Simulation summary

[HSE03] Nb2Mo3Si10 [Fmmm], (010) surface, 8.0 Å film: DOS within ~0.2 eV of E_F = 0.339 states/eV per atom
[rev-vdW-DF2] PtRhGe [F-43m], neutral vacant Pt site, supercell size: 24 atoms, reference: pure elements (remark: doubtful: it includes the strain energy of another functional's geometry): formation enthalpy = 1.2 eV
[r²SCAN] Ga₂MgCa [Fm-3m], (110) face, 9.8 Å slab: average nearest-neighbour interatomic distance = 2.866 angstrom, slab thickness d between the centres of the outermost atoms = 8.674 angstrom, min. internuclear distance = 2.758 angstrom
[r²SCAN+rVV10] AlPd₂ [I4/mmm], (101) face, 14.1 Å slab: work function Φ = 4.5 eV
[HSEsol] CuNi₃Co₆ [Amm2], (110) face, 7.6 Å slab: calculated band-gap energy = 0.0 eV
[BEEF-vdW] Zn₆TiZr₅ [Cmmm], (010) face, 6.9 Å slab: calculated band-gap energy = 0.0 eV
[r²SCAN] Nb4Mo, (110) film, about 10 Å thick ({310} on the underlying cubic axes): DOS within ~0.2 eV of E_F = 0.986 states/eV per atom
[SOGGA] K₂As₃ [Fmmm], Ba substitutional on K (8-fold site), 1 out of 12: calculated occupied-unoccupied gap = 0.000 eV
[r²SCAN] Sn₂AlY [P4/mmm], neutral vacant Sn site, supercell size: 32 atoms, reference: pure elements: formation enthalpy = 0.5 eV
[rVV10] W₃NbS₇Se [Cm], As substitutional on S (site 4 of 7), 1 out of 14: DOS within ~0.4 eV of E_F = 0.333 states/eV per atom
[r²SCAN] HgCuO₂ [C2/m], (010) face, 6.0 Å slab: largest single-site spin moment (m_max) = 0.281 Bohr magnetons
[HSEsol] GaPdRuHf [I-4m2], (100) face, 4.2 Å slab: DOS within ~0.2 eV of E_F = 0.450 states/eV per atom